First-principles data

Formula & Space group & Functional & Result \\
\hline
KTlAl2Br8 & R-3 & r²SCAN+rVV10 & electron density of states mass 8.7 m_e; effective density of conduction states at 300 K 6.4e+20 per cm³; distance to the next conduction band 0.22 eV; hole mass 8.0 m_e; hole density of states mass 17 m_e; effective density of valence states at 300 K 1.7e+21 per cm³ \\
NaBaTiNbO6 & F-43m & r2SCAN & electron density of states mass 2.3 m_e; effective density of conduction states at 300 K 8.9e+19 per cm³; distance to the next conduction band 0.00 eV; hole mass 2.0 m_e; hole density of states mass 8.4 m_e; effective density of valence states at 300 K 6.1e+20 per cm³ \\
NiAs2O6 & P-31m & r²SCAN+U & electron density of states mass 0.34 m_e; effective density of conduction states at 300 K 5e+18 per cm³; distance to the next conduction band of its spin 0.89 eV; hole mass 3.4 m_e; hole density of states mass 9.2 m_e; effective density of valence states at 300 K 7e+20 per cm³ \\
Rb2ZnMnF6 & Fm-3m & r²SCAN+U & electron density of states mass 0.48 m_e; effective density of conduction states at 300 K 8.4e+18 per cm³; distance to the next conduction band of its spin 1.58 eV; hole mass 1.6 m_e; hole density of states mass 3.1 m_e; effective density of valence states at 300 K 1.4e+20 per cm³ \\
CsSnI3 & P4/mbm & r²SCAN+rVV10 & electron density of states mass 0.33 m_e; effective density of conduction states at 300 K 4.7e+18 per cm³; distance to the next conduction band 0.19 eV; hole mass 0.079 m_e; hole density of states mass 0.074 m_e; effective density of valence states at 300 K 5e+17 per cm³ \\
Zn2V3O8 & P-1 & r²SCAN+U & electron density of states mass 6.8 m_e; effective density of conduction states at 300 K 4.5e+20 per cm³; distance to the next conduction band of its spin 0.08 eV; hole mass 4.3 m_e; hole density of states mass 4.9 m_e; effective density of valence states at 300 K 2.7e+20 per cm³ \\
Ag3BiO3 & I41 & r2SCAN & electron density of states mass 2.4 m_e; effective density of conduction states at 300 K 9.6e+19 per cm³; distance to the next conduction band 0.10 eV; hole mass 5.1 m_e; hole density of states mass 7.3 m_e; effective density of valence states at 300 K 4.9e+20 per cm³ \\
Ta2Ir2SnGe & Pm & r2SCAN & electron density of states mass 0.49 m_e; effective density of conduction states at 300 K 8.7e+18 per cm³; distance to the next conduction band 0.01 eV; hole mass 0.82 m_e; hole density of states mass 1.4 m_e; effective density of valence states at 300 K 4.3e+19 per cm³ \\
CsTl2BS3 & P21/m & r²SCAN+rVV10 & electron density of states mass 1.2 m_e; effective density of conduction states at 300 K 3.1e+19 per cm³; distance to the next conduction band 0.26 eV; hole mass 1.6 m_e; hole density of states mass 3.3 m_e; effective density of valence states at 300 K 1.5e+20 per cm³ \\
RbPt2O3 & R-3m & r2SCAN & electron density of states mass 5.6 m_e; effective density of conduction states at 300 K 3.4e+20 per cm³; distance to the next conduction band 0.13 eV; hole mass 1.9 m_e; hole density of states mass 4.9 m_e; effective density of valence states at 300 K 2.7e+20 per cm³ \\
C6H15BaO13P3 & P-1 & r²SCAN+rVV10 & electron density of states mass 7.0 m_e; effective density of conduction states at 300 K 4.6e+20 per cm³; distance to the next conduction band 0.11 eV; hole mass 3.0 m_e; hole density of states mass 6.3 m_e; effective density of valence states at 300 K 3.9e+20 per cm³ \\
Fr2KAt3 & P-3m1 & r²SCAN+rVV10 & electron density of states mass 0.27 m_e; effective density of conduction states at 300 K 3.6e+18 per cm³; distance to the next conduction band 1.35 eV; hole mass 3.3 m_e; hole density of states mass 4.3 m_e; effective density of valence states at 300 K 2.3e+20 per cm³ \\
YTcO4Br & C2/m & r2SCAN & electron density of states mass 3.2 m_e; effective density of conduction states at 300 K 1.4e+20 per cm³; distance to the next conduction band of its spin 0.19 eV; hole mass 34 m_e; hole density of states mass 13 m_e; effective density of valence states at 300 K 1.2e+21 per cm³ \\
GdScGe2O7 & C2 & r2SCAN & electron density of states mass 0.31 m_e; effective density of conduction states at 300 K 4.4e+18 per cm³; distance to the next conduction band of its spin 0.36 eV; distance to the conduction bottom of the other spin 0.07 eV; hole mass 3.0 m_e; hole density of states mass 3.5 m_e \\
Cs2NaRh3F12 & R-3m & r2SCAN & electron density of states mass 13 m_e; effective density of conduction states at 300 K 1.2e+21 per cm³; distance to the next conduction band 0.00 eV; hole mass 8.8 m_e; hole density of states mass 23 m_e; effective density of valence states at 300 K 2.8e+21 per cm³ \\
Cs3La3ZrSe8 & R-3m & r²SCAN+rVV10 & electron density of states mass 0.73 m_e; effective density of conduction states at 300 K 1.6e+19 per cm³; distance to the next conduction band 0.27 eV; hole mass 1.1 m_e; hole density of states mass 2.4 m_e; effective density of valence states at 300 K 9.2e+19 per cm³ \\
C28H24N8O10Zn & P-1 & r²SCAN+rVV10 & electron density of states mass 8.6 m_e; effective density of conduction states at 300 K 6.3e+20 per cm³; distance to the next conduction band 0.45 eV; hole mass 20 m_e; hole density of states mass 11 m_e; effective density of valence states at 300 K 9.3e+20 per cm³ \\
SrLa2ZnO5 & I4/mcm & r2SCAN & electron density of states mass 1.0 m_e; effective density of conduction states at 300 K 2.6e+19 per cm³; distance to the next conduction band 0.75 eV; hole mass 1.6 m_e; hole density of states mass 2.6 m_e; effective density of valence states at 300 K 1e+20 per cm³ \\
CaGa2SnO6 & R-3 & r2SCAN & electron density of states mass 0.37 m_e; effective density of conduction states at 300 K 5.6e+18 per cm³; distance to the next conduction band 3.62 eV; hole mass 4.1 m_e; hole density of states mass 18 m_e; effective density of valence states at 300 K 2e+21 per cm³ \\
Sr2ScReO6 & P21/c & r2SCAN & electron density of states mass 4.9 m_e; effective density of conduction states at 300 K 2.7e+20 per cm³; distance to the next conduction band of its spin 0.02 eV; hole mass 5.1 m_e; hole density of states mass 8.2 m_e; effective density of valence states at 300 K 5.9e+20 per cm³ \\
RbScF4 & Cmcm & r2SCAN & electron density of states mass 4.2 m_e; effective density of conduction states at 300 K 2.1e+20 per cm³; distance to the next conduction band 0.46 eV; hole mass 8.7 m_e; hole density of states mass 13 m_e; effective density of valence states at 300 K 1.1e+21 per cm³ \\
Ba2YInO5 & Cmc21 & r2SCAN & electron density of states mass 0.42 m_e; effective density of conduction states at 300 K 6.8e+18 per cm³; distance to the next conduction band 0.82 eV; hole mass 6.5 m_e; hole density of states mass 4.9 m_e; effective density of valence states at 300 K 2.7e+20 per cm³ \\
Cs2Ba2TeO6 & C2/m & r2SCAN & electron density of states mass 0.52 m_e; effective density of conduction states at 300 K 9.5e+18 per cm³; distance to the next conduction band 1.54 eV; hole mass 2.9 m_e; hole density of states mass 4.3 m_e; effective density of valence states at 300 K 2.2e+20 per cm³ \\
KRhBeH6 & P312 & r2SCAN & electron density of states mass 1.4 m_e; effective density of conduction states at 300 K 4.2e+19 per cm³; distance to the next conduction band 2.25 eV; hole mass 1.0 m_e; hole density of states mass 1.8 m_e; effective density of valence states at 300 K 6e+19 per cm³ \\
Tl2CaP2O6 & R-3m & r2SCAN & electron density of states mass 1.6 m_e; effective density of conduction states at 300 K 5.3e+19 per cm³; distance to the next conduction band 0.45 eV; hole mass 1.1 m_e; hole density of states mass 1.4 m_e; effective density of valence states at 300 K 4e+19 per cm³ \\
SrPtV2O8 & P-3m1 & r2SCAN & electron density of states mass 14 m_e; effective density of conduction states at 300 K 1.3e+21 per cm³; distance to the next conduction band 0.00 eV; hole mass 2.0 m_e; hole density of states mass 4.2 m_e; effective density of valence states at 300 K 2.1e+20 per cm³ \\
FrNiPS4 & I4/mcm & r²SCAN+rVV10 & electron density of states mass 2.2 m_e; effective density of conduction states at 300 K 8.4e+19 per cm³; distance to the next conduction band 0.26 eV; hole mass 5.0 m_e; hole density of states mass 7.1 m_e; effective density of valence states at 300 K 4.7e+20 per cm³ \\
AgPF6 & R-3 & r2SCAN & electron density of states mass 0.64 m_e; effective density of conduction states at 300 K 1.3e+19 per cm³; distance to the next valence band 0.00 eV \\
PbPa2NpO8 & I-4m2 & r2SCAN & electron density of states mass 2.6 m_e; effective density of conduction states at 300 K 1.1e+20 per cm³; distance to the next conduction band of its spin 0.11 eV; distance to the conduction bottom of the other spin 0.48 eV; hole mass 1.5 m_e; hole density of states mass 2.3 m_e \\
Cs2CaV2O7 & P21/c & r2SCAN & electron density of states mass 13 m_e; effective density of conduction states at 300 K 1.2e+21 per cm³; distance to the next conduction band 0.00 eV; hole mass 7.9 m_e; hole density of states mass 6.3 m_e; effective density of valence states at 300 K 4e+20 per cm³ \\
NaLiYCl5 & C2/c & r²SCAN+rVV10 & electron density of states mass 4.5 m_e; effective density of conduction states at 300 K 2.4e+20 per cm³; distance to the next conduction band 0.03 eV; hole mass 4.7 m_e; hole density of states mass 8.0 m_e; effective density of valence states at 300 K 5.6e+20 per cm³ \\
Mg2Mn3O8 & Pmn21 & r²SCAN+U & electron density of states mass 3.0 m_e; effective density of conduction states at 300 K 1.3e+20 per cm³; distance to the next conduction band of its spin 0.00 eV; distance to the conduction bottom of the other spin 0.51 eV; hole mass 13 m_e; hole density of states mass 11 m_e \\